Relaxed structures from a DFT study of CuAl2 (I4/mcm); C16 structure, in shear on (110) along [1-11]

They can include metastable forms, forms that only their symmetry keeps from distorting, and reference structures, such as a clean host or a free molecule. Many lattices were held, and may come from another functional.

The crystal (CuAl2), relaxed in r2SCAN with its shear strain held at 1.4% and its other strains free:
{"group": "P-1", "cell": {"a": 4.808, "b": 4.848, "c": 4.865, "alpha": 76.56, "beta": 60.44, "gamma": 60.81}, "sites": [["Al", "2i", 0.1588, 0.5016, 0.181], ["Al", "2i", 0.3398, 0.8189, 0.4984], ["Cu", "2i", 0.2504, 0, 0.9992]]}

The crystal (CuAl2), relaxed in r2SCAN with its shear strain held at 3.5% and its other strains free:
{"group": "P-1", "cell": {"a": 4.808, "b": 4.82, "c": 4.857, "alpha": 77.61, "beta": 60.55, "gamma": 61.55}, "sites": [["Al", "2i", 0.1582, 0.5038, 0.1807], ["Al", "2i", 0.3384, 0.8185, 0.4962], ["Cu", "2i", 0.251, 0.0003, 0.9978]]}

The crystal (CuAl2), relaxed in r2SCAN with its shear strain held at 7% and its other strains free:
{"group": "P-1", "cell": {"a": 4.784, "b": 4.804, "c": 4.845, "alpha": 60.53, "beta": 79.33, "gamma": 62.95}, "sites": [["Al", "2i", 0.1836, 0.6634, 0.5072], ["Al", "2i", 0.4925, 0.8441, 0.82], ["Cu", "2i", 0.0002, 0.7477, 0.0042]]}

The crystal (CuAl2), relaxed in r2SCAN with its shear strain held at 10.5% and its other strains free:
{"group": "P-1", "cell": {"a": 4.756, "b": 4.818, "c": 4.828, "alpha": 60.45, "beta": 81.01, "gamma": 64.21}, "sites": [["Al", "2i", 0.1857, 0.6652, 0.5108], ["Al", "2i", 0.4888, 0.846, 0.8219], ["Cu", "2i", 0.0009, 0.7463, 0.0061]]}

The crystal (CuAl2), relaxed in r2SCAN with its shear strain held at 14% and its other strains free:
{"group": "P-1", "cell": {"a": 4.747, "b": 4.819, "c": 4.85, "alpha": 60.28, "beta": 64.58, "gamma": 82.62}, "sites": [["Al", "2i", 0.1862, 0.5158, 0.6637], ["Al", "2i", 0.4834, 0.8223, 0.8496], ["Cu", "2i", 0.0016, 0.0067, 0.7456]]}

The crystal (CuAl2), relaxed in r2SCAN with its shear strain held at 17.5% and its other strains free:
{"group": "P-1", "cell": {"a": 4.75, "b": 4.81, "c": 4.851, "alpha": 119.27, "beta": 109.12, "gamma": 95.78}, "sites": [["Al", "2i", 0.1872, 0.8176, 0.3386], ["Al", "2i", 0.4777, 0.324, 0.146], ["Cu", "2i", 0.0024, 0.248, 0.2551]]}

The crystal (CuAl2), relaxed in r2SCAN with its shear strain held at 21% and its other strains free:
{"group": "P-1", "cell": {"a": 4.744, "b": 4.797, "c": 4.804, "alpha": 118.66, "beta": 109.09, "gamma": 94.32}, "sites": [["Al", "2i", 0.1926, 0.8139, 0.337], ["Al", "2i", 0.474, 0.3178, 0.1413], ["Cu", "2i", 0.0033, 0.2481, 0.2568]]}

The crystal (CuAl2), relaxed in r2SCAN with its shear strain held at 24.5% and its other strains free:
{"group": "P-1", "cell": {"a": 4.747, "b": 4.799, "c": 4.802, "alpha": 118.23, "beta": 92.76, "gamma": 110.43}, "sites": [["Al", "2i", 0.194, 0.3397, 0.8122], ["Al", "2i", 0.467, 0.1342, 0.3128], ["Cu", "2i", 0.0033, 0.2571, 0.2488]]}

The crystal (CuAl2), relaxed in r2SCAN with its shear strain held at 19.25% and its other strains free:
{"group": "P-1", "cell": {"a": 4.746, "b": 4.804, "c": 4.827, "alpha": 119.04, "beta": 109.02, "gamma": 95.02}, "sites": [["Al", "2i", 0.19, 0.8156, 0.3376], ["Al", "2i", 0.476, 0.3208, 0.1438], ["Cu", "2i", 0.0027, 0.248, 0.2559]]}

The crystal (CuAl2), relaxed in r2SCAN with its shear strain held at 22.75% and its other strains free:
{"group": "P-1", "cell": {"a": 4.742, "b": 4.798, "c": 4.8, "alpha": 118.4, "beta": 109.68, "gamma": 93.56}, "sites": [["Al", "2i", 0.1935, 0.813, 0.3381], ["Al", "2i", 0.4704, 0.3152, 0.1379], ["Cu", "2i", 0.003, 0.2484, 0.2568]]}

The crystal (CuAl2), relaxed in r2SCAN with its shear strain held at 18.37% and its other strains free:
{"group": "P-1", "cell": {"a": 4.751, "b": 4.808, "c": 4.846, "alpha": 119.14, "beta": 109.37, "gamma": 95.39}, "sites": [["Al", "2i", 0.1878, 0.817, 0.3391], ["Al", "2i", 0.4763, 0.3226, 0.1447], ["Cu", "2i", 0.0025, 0.2481, 0.2553]]}

The crystal (CuAl2), relaxed in PBEsol with its shear strain held at 1.4% and its other strains free:
{"group": "P-1", "cell": {"a": 4.827, "b": 4.86, "c": 4.876, "alpha": 76.52, "beta": 60.4, "gamma": 60.78}, "sites": [["Al", "2i", 0.1587, 0.5015, 0.1813], ["Al", "2i", 0.3399, 0.8186, 0.4985], ["Cu", "2i", 0.2504, 0.0001, 0.9992]]}

The crystal (CuAl2), relaxed in PBEsol with its shear strain held at 3.5% and its other strains free:
{"group": "P-1", "cell": {"a": 4.828, "b": 4.832, "c": 4.869, "alpha": 77.57, "beta": 60.5, "gamma": 61.48}, "sites": [["Al", "2i", 0.158, 0.5036, 0.1813], ["Al", "2i", 0.3386, 0.8182, 0.4964], ["Cu", "2i", 0.2509, 0.0003, 0.998]]}

The crystal (CuAl2), relaxed in PBEsol with its shear strain held at 7% and its other strains free:
{"group": "P-1", "cell": {"a": 4.797, "b": 4.826, "c": 4.855, "alpha": 60.51, "beta": 79.29, "gamma": 62.79}, "sites": [["Al", "2i", 0.1836, 0.6627, 0.5071], ["Al", "2i", 0.4928, 0.844, 0.8195], ["Cu", "2i", 0.0002, 0.748, 0.0036]]}

The crystal (CuAl2), relaxed in PBEsol with its shear strain held at 10.5% and its other strains free:
{"group": "P-1", "cell": {"a": 4.769, "b": 4.835, "c": 4.837, "alpha": 60.54, "beta": 64.01, "gamma": 81.02}, "sites": [["Al", "2i", 0.1854, 0.5107, 0.6638], ["Al", "2i", 0.4891, 0.821, 0.8457], ["Cu", "2i", 0.0007, 0.005, 0.747]]}

The crystal (CuAl2), relaxed in PBEsol with its shear strain held at 14% and its other strains free:
{"group": "P-1", "cell": {"a": 4.755, "b": 4.825, "c": 4.862, "alpha": 60.5, "beta": 64.61, "gamma": 82.71}, "sites": [["Al", "2i", 0.1861, 0.515, 0.6629], ["Al", "2i", 0.4845, 0.8214, 0.8485], ["Cu", "2i", 0.0014, 0.0054, 0.7464]]}

The crystal (CuAl2), relaxed in PBEsol with its shear strain held at 17.5% and its other strains free:
{"group": "P-1", "cell": {"a": 4.761, "b": 4.81, "c": 4.875, "alpha": 119.37, "beta": 109.04, "gamma": 95.64}, "sites": [["Al", "2i", 0.1873, 0.8195, 0.3396], ["Al", "2i", 0.4795, 0.3263, 0.1475], ["Cu", "2i", 0.0023, 0.2486, 0.2542]]}

The crystal (CuAl2), relaxed in PBEsol with its shear strain held at 21% and its other strains free:
{"group": "P-1", "cell": {"a": 4.759, "b": 4.802, "c": 4.829, "alpha": 118.83, "beta": 109.15, "gamma": 94.17}, "sites": [["Al", "2i", 0.1918, 0.8162, 0.339], ["Al", "2i", 0.4757, 0.3203, 0.1427], ["Cu", "2i", 0.0035, 0.249, 0.2556]]}

The crystal (CuAl2), relaxed in PBEsol with its shear strain held at 24.5% and its other strains free:
{"group": "P-1", "cell": {"a": 4.771, "b": 4.796, "c": 4.817, "alpha": 118.34, "beta": 110.24, "gamma": 92.6}, "sites": [["Al", "2i", 0.1932, 0.8147, 0.3411], ["Al", "2i", 0.4701, 0.3159, 0.1375], ["Cu", "2i", 0.0036, 0.25, 0.2558]]}

The crystal (CuAl2), relaxed in PBEsol with its shear strain held at 28% and its other strains free:
{"group": "P-1", "cell": {"a": 4.776, "b": 4.807, "c": 4.81, "alpha": 117.96, "beta": 91.09, "gamma": 111.4}, "sites": [["Al", "2i", 0.1952, 0.3436, 0.813], ["Al", "2i", 0.464, 0.1297, 0.3109], ["Cu", "2i", 0.0051, 0.2569, 0.2513]]}

The crystal (CuAl2), relaxed in PBEsol with its shear strain held at 31.5% and its other strains free:
{"group": "P-1", "cell": {"a": 4.748, "b": 4.784, "c": 4.869, "alpha": 62.17, "beta": 89.78, "gamma": 67.71}, "sites": [["Al", "2i", 0.197, 0.6573, 0.8076], ["Al", "2i", 0.4616, 0.8824, 0.3051], ["Cu", "2i", 0.0146, 0.7367, 0.2531]]}

The crystal (CuAl2), relaxed in PBEsol with its shear strain held at 18.83% and its other strains free:
{"group": "P-1", "cell": {"a": 4.763, "b": 4.807, "c": 4.86, "alpha": 119.22, "beta": 109.18, "gamma": 95.04}, "sites": [["Al", "2i", 0.1887, 0.8184, 0.3397], ["Al", "2i", 0.478, 0.3242, 0.1458], ["Cu", "2i", 0.0027, 0.2488, 0.2545]]}

The crystal (CuAl2), relaxed in RPBE with its shear strain held at 1.4% and its other strains free:
{"group": "P-1", "cell": {"a": 4.918, "b": 4.946, "c": 4.962, "alpha": 76.48, "beta": 60.36, "gamma": 60.74}, "sites": [["Al", "2i", 0.1577, 0.5016, 0.1832], ["Al", "2i", 0.341, 0.8167, 0.4984], ["Cu", "2i", 0.2503, 0, 0.9993]]}

The crystal (CuAl2), relaxed in RPBE with its shear strain held at 3.5% and its other strains free:
{"group": "P-1", "cell": {"a": 4.918, "b": 4.919, "c": 4.951, "alpha": 60.51, "beta": 77.56, "gamma": 61.46}, "sites": [["Al", "2i", 0.1839, 0.6604, 0.5039], ["Al", "2i", 0.4961, 0.8429, 0.8169], ["Cu", "2i", 0.0003, 0.2509, 0.9979]]}

The crystal (CuAl2), relaxed in RPBE with its shear strain held at 7% and its other strains free:
{"group": "P-1", "cell": {"a": 4.887, "b": 4.923, "c": 4.936, "alpha": 60.49, "beta": 79.26, "gamma": 62.65}, "sites": [["Al", "2i", 0.1856, 0.6613, 0.5077], ["Al", "2i", 0.4922, 0.8449, 0.8178], ["Cu", "2i", 0, 0.7481, 0.0036]]}

The crystal (CuAl2), relaxed in RPBE with its shear strain held at 10.5% and its other strains free:
{"group": "P-1", "cell": {"a": 4.859, "b": 4.916, "c": 4.934, "alpha": 60.49, "beta": 63.86, "gamma": 80.97}, "sites": [["Al", "2i", 0.1878, 0.5117, 0.6624], ["Al", "2i", 0.4881, 0.8192, 0.8472], ["Cu", "2i", 0.0005, 0.0051, 0.747]]}

The crystal (CuAl2), relaxed in RPBE with its shear strain held at 14% and its other strains free:
{"group": "P-1", "cell": {"a": 4.841, "b": 4.904, "c": 4.957, "alpha": 60.5, "beta": 64.53, "gamma": 82.68}, "sites": [["Al", "2i", 0.1889, 0.5163, 0.6616], ["Al", "2i", 0.4833, 0.8193, 0.8508], ["Cu", "2i", 0.0014, 0.0059, 0.7462]]}

The crystal (CuAl2), relaxed in RPBE with its shear strain held at 17.5% and its other strains free:
{"group": "P-1", "cell": {"a": 4.854, "b": 4.889, "c": 4.965, "alpha": 119.04, "beta": 109.4, "gamma": 95.73}, "sites": [["Al", "2i", 0.1902, 0.8199, 0.3422], ["Al", "2i", 0.4774, 0.3257, 0.1445], ["Cu", "2i", 0.0022, 0.2484, 0.2541]]}

The crystal (CuAl2), relaxed in RPBE with its shear strain held at 21% and its other strains free:
{"group": "P-1", "cell": {"a": 4.848, "b": 4.878, "c": 4.913, "alpha": 118.5, "beta": 109.27, "gamma": 94.27}, "sites": [["Al", "2i", 0.1956, 0.816, 0.3404], ["Al", "2i", 0.4731, 0.3186, 0.139], ["Cu", "2i", 0.0025, 0.2483, 0.2555]]}

The crystal (CuAl2), relaxed in RPBE with its shear strain held at 19.25% and its other strains free:
{"group": "P-1", "cell": {"a": 4.858, "b": 4.883, "c": 4.962, "alpha": 118.65, "beta": 110.2, "gamma": 94.98}, "sites": [["Al", "2i", 0.191, 0.8188, 0.3437], ["Al", "2i", 0.4741, 0.3235, 0.1422], ["Cu", "2i", 0.0023, 0.2486, 0.2543]]}

The crystal (CuAl2), relaxed in RPBE with its shear strain held at 20.12% and its other strains free:
{"group": "P-1", "cell": {"a": 4.857, "b": 4.879, "c": 4.963, "alpha": 118.41, "beta": 110.6, "gamma": 94.62}, "sites": [["Al", "2i", 0.1916, 0.8183, 0.3442], ["Al", "2i", 0.4722, 0.3223, 0.1409], ["Cu", "2i", 0.0022, 0.2487, 0.2545]]}

The crystal (CuAl2), relaxed in RPBE with its shear strain held at 18.57% and its other strains free:
{"group": "P-1", "cell": {"a": 4.856, "b": 4.886, "c": 4.964, "alpha": 118.76, "beta": 109.93, "gamma": 95.29}, "sites": [["Al", "2i", 0.1905, 0.8191, 0.3429], ["Al", "2i", 0.4753, 0.3245, 0.1432], ["Cu", "2i", 0.0023, 0.2484, 0.2543]]}
